* orthorhombic Ga2Sr3N4 [No. 52]: a photodiode's simulation (drift-diffusion, with HSE06's gap and AMSET on r2SCAN's bands) photodiode cut-off frequency 3.39 GHz, product of 3 dB bandwidth and QE 3.39 GHz, saturation current density J_sat 379.3 A/cm², photodiode quantum efficiency (QE) at 355 nm 100 %
* stannite CdCu2SiTe4 [No. 121]: r²SCAN D_calc 5.78 g cm⁻³, energy relative to competing phases 10 meV per atom, cohesion energy 3.06 eV/atom [observed: density = 5.8811 g/cm³ (tetragonal, calculated from X-ray cell)]
* orthorhombic YGeTe4 [No. 36]: r2SCAN+rVV10 magnetic moment per atom 0.0 μ_B/atom
* monoclinic Sr3Ge2O7 [No. 14], element: O: BSE on r2SCAN energy of the first O K-edge peak below the conduction band minimum (BSE) 1.8 eV, O K-edge XLD 3.88 Mb
* monoclinic IrGeAs [No. 14]: r²SCAN magnetic moment per atom 0.0 μ_B/atom
* orthorhombic InHgCuTe3 [No. 20]: r2SCAN with independent particles and HSE06's gap polarization-dependent absorption edge shift 0.06 eV, high-frequency dielectric constant ε_∞ in the independent-particle approximation 10.55, theoretical maximum solar cell efficiency for a film 500 nm thick 25.0 %, linear absorption coefficient at a wavelength of 589 nm 12.43 per μm
* tetragonal Co5Fe3 [No. 123]: r²SCAN incompressibility 199 GPa
* trigonal Pd2HgTe3 [No. 164], (0001) slab: r2SCAN+rVV10 surface formation energy 0.4 J/m^2
* orthorhombic V3SrO7 [No. 59]: r2SCAN+U, with HSE06's ε∞ low-frequency dielectric constant 8
* cubic Sr3Ge4O12 [No. 229]: r²SCAN rms Fermi velocity 2.37 10⁵ m/s, ω_p (E ∥ a) 2.04 eV, Drude plasma frequency for E ∥ b 2.04 eV, intraband plasma frequency for c-axis polarisation 2.04 eV
* brownmillerite C2A: Boltzmann equation in r2SCAN wave-like tunneling fraction of the lattice thermal conductivity at 300 K from the Boltzmann transport equation with r2SCAN 16.33 %, lattice thermal conductivity anisotropy κ_max/κ_min at 300 K (r2SCAN) 1.34, r2SCAN phonon thermal conductivity κ_ph in the direction of poorest heat conduction at 300 K 4.62 W m⁻¹ K⁻¹, mean relative phonon linewidth at 300 K (r2SCAN) 3.4 %, r2SCAN BTE lattice thermal conductivity at 300 K, averaged over x, y and z 5.40 W m⁻¹ K⁻¹
* orthorhombic Sn7Cu2La3 [No. 65]: r2SCAN, with independent particles 193 nm k value of the film 2.25, real part of the film's complex refractive index at 193 nm 0.94
* rhombohedral Cu4SrAs2 [No. 166]: r2SCAN+rVV10, with independent particles 248 nm k value of the film 1.90, real part of the film's complex refractive index at 248 nm 2.05
* rhombohedral TaCu3Se3S [No. 160]: the Bethe-Salpeter equation for an X-ray absorption spectrum (on r2SCAN's bands) BSE absorption cross-section at the first S K-edge peak 0.34 Mb
* rhombohedral PdFe2MgO6 [No. 146]: HSE06 calculated bandgap 2.4 eV
* CdAlSbSe [I212121]: HSE06 calculated bandgap 1.4 eV
* cubic Cr2Mo [No. 227]: G0W0@r2SCAN hot-electron lifetime at 2 eV (G0W0) 5.1 fs, G0W0 electron inelastic scattering length at 2 eV 1.3 nm, G0W0 electron inelastic scattering length at 5 eV 0.8 nm, G0W0 hole lifetime at 2 eV 6.0 fs, inelastic scattering length of holes at 2 eV in the G0W0 approximation 1.1 nm
* trigonal BiGeTe3 [No. 162]: r2SCAN+D4 r2SCAN phonon thermal conductivity in the a direction at 300 K from Boltzmann transport theory 2.69 W m⁻¹ K⁻¹, lattice thermal conductivity along the b axis at 300 K (BTE, r2SCAN) 2.69 W m⁻¹ K⁻¹, c-axis κ_lat at 300 K from first-principles Boltzmann transport (r²SCAN) 0.72 W m⁻¹ K⁻¹, 4-phonon to total scattering rate ratio for heat-carrying modes (phonon BTE, r2SCAN, 300 K) 7.9 %, Λ_50 at 300 K (phonon BTE, r2SCAN) 48.2 nm, Tr(κ_L)/3 of the isotopically pure material at 300 K (BTE, r2SCAN functional) 2.05 W m⁻¹ K⁻¹
* tetragonal Ga3CoYGe [No. 107]: r²SCAN mean imaginary relative permittivity ε″ due to interband transitions in the 800–2500 nm range 35.8, ⟨σ_abs⟩/V over the 700–1350 nm band for a small sphere in H₂O 4.7 μm² per μm³, ⟨σ_abs⟩/V over the 400–700 nm band for a small sphere in H₂O 10.8 μm² per μm³
* orthorhombic Sn6NiEr2 [No. 65], (1 5 1) slab, spin polarization neglected: r²SCAN work function 4.2 eV
* rhombohedral OsMg3O6 [No. 148]: r²SCAN volume per atom 11 Å^3/atom
* tetragonal BeCu2GeSe4 [No. 121]: r²SCAN ΔE_f -0.4 eV/atom
* monoclinic NbBa2N3 [No. 15]: r²SCAN calculated minimum direct band gap 2.33 eV
* CsLuCdTe3 [Cmcm]: Boltzmann equation in r2SCAN wave-like tunneling fraction of the lattice thermal conductivity at 300 K from the Boltzmann transport equation with r2SCAN 7.90 %, ratio of κ_L in the most conductive direction to that in the least conductive at 300 K (Boltzmann transport, r²SCAN) 4.06, minimum principal component of κ_ph(300 K) from the BTE at the r²SCAN level 0.33 W m⁻¹ K⁻¹, r2SCAN Boltzmann-equation mean phonon linewidth relative to frequency at 300 K 2.55 %, isotropic average of the lattice thermal conductivity at 300 K at the r2SCAN level 0.80 W m⁻¹ K⁻¹